{"formula": "intermetallic Ru5Ni2", "sg": "R-3m, no. 166", "case": "(11-20) surface plane, 4.0 Å thick", "xc": "HSE03", "remark": "doubtful: it includes the strain energy of another functional's geometry", "surface energy σ [J m-2]": 2.7}
{"formula": "Hg5S2Te3", "sg": "I-4m2, no. 119", "case": "(100) surface plane, 4.4 Å thick", "xc": "DFT (LDA)", "remark": "doubtful: it includes the strain energy of another functional's geometry", "surface energy σ [J m-2]": 0.2}
{"formula": "Li4SeO5", "sg": "C2/c, no. 15", "case": "(001) surface plane, 3.9 Å thick", "xc": "DFT-r2SCAN", "surface energy σ [J m-2]": 0.8}
{"formula": "ZnAcAsO", "sg": "P4/nmm, no. 129", "case": "(101) surface plane, 7.6 Å thick", "xc": "MACE-MPA-0 (machine-learned potential)", "surface energy σ [J m-2]": 0.7}